DFT results

Calculations on zinc(II) selenide (biaxially strained by -1.5% in the (001) plane) with PBEsol yield a minimum optical phonon frequency ω_min at the Γ point (imaginary modes negative) of 213.4 cm⁻¹.
Calculations on wurtzite aluminum antimonide with MACE-MPA-0+D3(BJ) (machine-learned potential) yield a minimum optical phonon frequency ω_min at the Γ point (imaginary modes negative) of 51.82 cm⁻¹.
With PET-OMat-S (machine-learned potential), we obtain for BaSrPCl (P4/mmm) a minimum optical phonon frequency ω_min at the Γ point (imaginary modes negative) of 45.25 cm⁻¹.
Calculations on Si9C (Cm) with PET-OMAD-S (machine-learned potential) yield a minimum optical phonon frequency ω_min at the Γ point (imaginary modes negative) of 117.6 cm⁻¹.
Calculations on intermetallic ScAuAl (F-43m) with r²SCAN yield a minimum optical phonon frequency ω_min at the Γ point (imaginary modes negative) of 176.1 cm⁻¹.
With SevenNet-0 (machine-learned potential), we obtain for KYHf2O6 (Amm2) a minimum optical phonon frequency ω_min at the Γ point (imaginary modes negative) of -54.62 cm⁻¹.
With MACE-MPA-0 (machine-learned potential), we obtain for LuScNiO4 (lutetium scandium nickel oxide) (I4mm) a minimum optical phonon frequency ω_min at the Γ point (imaginary modes negative) of -198.0 cm⁻¹.
With PBEsol, we obtain for LiPbAs (lithium lead arsenide) (P42/mmc) a minimum optical phonon frequency ω_min at the Γ point (imaginary modes negative) of -137.9 cm⁻¹.
With MACE-MPA-0 (machine-learned potential), we obtain for CrGeO3 (R-3) (remark: doubtful: it relaxed to a cell whose proportions differ from the given one's by over 8%) a minimum optical phonon frequency ω_min at the Γ point (imaginary modes negative) of -102.8 cm⁻¹.
Calculations on BaPbHf2O6 (barium lead hafnium oxide) (P4/mmm) with SevenNet-l3i5 (machine-learned potential) yield a minimum optical phonon frequency ω_min at the Γ point (imaginary modes negative) of -79.90 cm⁻¹.
Calculations on rock-salt TiN (Fm-3m) (+3.6% biaxial strain in the (001) plane) with MEAM (force field) yield a minimum optical phonon frequency ω_min at the Γ point (imaginary modes negative) of 357.5 cm⁻¹.
Calculations on intermetallic MgIr2Al (Fm-3m) with PBEsol yield a minimum optical phonon frequency ω_min at the Γ point (imaginary modes negative) of 150.0 cm⁻¹.
Calculations on marcasite-type osmium diphosphide (-2% strain applied along the [100] axis) with PBEsol yield a minimum optical phonon frequency ω_min at the Γ point (imaginary modes negative) of 157.7 cm⁻¹.
Calculations on ZrNbN2 (zirconium niobium nitride) (P-6m2) (biaxially strained by +0.5% in the (0001) plane) with MACE-MPA-0 (machine-learned potential) yield a minimum optical phonon frequency ω_min at the Γ point (imaginary modes negative) of 167.0 cm⁻¹.
With Stillinger-Weber (force field), we obtain for HgZnSeTe (P3m1) ((11-20) in-plane biaxial strain of +3%, no out-of-plane cell relaxation) a minimum optical phonon frequency ω_min at the Γ point (imaginary modes negative) of 55.60 cm⁻¹.
Calculations on intermetallic AgCuIn (P3m1) with MACE-MPA-0 (machine-learned potential) yield a minimum optical phonon frequency ω_min at the Γ point (imaginary modes negative) of 47.96 cm⁻¹.
With SevenNet-0 (machine-learned potential), we obtain for AgGaSn2O6 (R3) a minimum optical phonon frequency ω_min at the Γ point (imaginary modes negative) of 61.67 cm⁻¹.
Calculations on Cu2S (P43212) with PET-OMat-S (machine-learned potential) yield a minimum optical phonon frequency ω_min at the Γ point (imaginary modes negative) of 46.99 cm⁻¹.
Calculations on MgHgS2 (R3m) (+3% biaxial strain in the (0001) plane) with r²SCAN yield a minimum optical phonon frequency ω_min at the Γ point (imaginary modes negative) of 46.63 cm⁻¹.
With PBE, we obtain for HZO (P21/m) a minimum optical phonon frequency ω_min at the Γ point (imaginary modes negative) of 43.93 cm⁻¹, a mean electronic dielectric constant ε∞ of 5.256 and an orientationally averaged refractive index in the long-wavelength limit of 2.293.
Calculations on tetragonal germania ([100], [001] shear strain component = +4.5%) with rigid-ion Morse (force field) yield a minimum optical phonon frequency ω_min at the Γ point (imaginary modes negative) of 207.2 cm⁻¹.
With PET-OMAD-S (machine-learned potential), we obtain for hexagonal close-packed rhenium ((0001) in-plane biaxial strain of +1.5%, no out-of-plane cell relaxation) a minimum optical phonon frequency ω_min at the Γ point (imaginary modes negative) of 112.0 cm⁻¹.
Calculations on Mg3SeTe2 (P3m1) (biaxially strained by +1% in the (0001) plane) with PBEsol yield a minimum optical phonon frequency ω_min at the Γ point (imaginary modes negative) of 33.67 cm⁻¹, a mean electronic dielectric constant ε∞ of 5.391 and an orientationally averaged refractive index in the long-wavelength limit of 2.322.
With rigid-ion Morse (force field), we obtain for titanium orthosilicate (F-43m) a minimum optical phonon frequency ω_min at the Γ point (imaginary modes negative) of 80.53 cm⁻¹.